According to DD-r2SCANH, triclinic YSc5WO12 (#1) (+2% biaxial strain in the (001) plane) has a theoretical VBM–CBM gap of 5.32 eV.
At the DFT (r2SCAN) level, Be5Ti (P6/mmm) shows a ρ_ph(300 K) in the ab plane of 27.42 μΩ·cm, a c-axis electron-phonon resistivity at 300 K of 30.02 μΩ·cm, an EPC constant λ of 0.371 and an electron mean free path (EMFP) at 300 K of 8.064 nm.